Computed values

wurtzite GaN in P63mc, Al on Ga's site next to Cd on Ga's site, charge 0, spin 1/2, about Cs symmetry, nucleus: Ga with 4 N at 1.93 to 1.95 Å, 1.94 Å from the atom with the most spin, mean of 2 alike by DFT-HSE06 (remark: the isotropic part lacks core polarization) -> smallest-magnitude principal value of the ⁶⁹Ga hyperfine tensor -90.9 MHz, intermediate-magnitude principal value of the ⁶⁹Ga hyperfine tensor -94.9 MHz, largest-magnitude principal value of the ⁶⁹Ga hyperfine tensor -95.3 MHz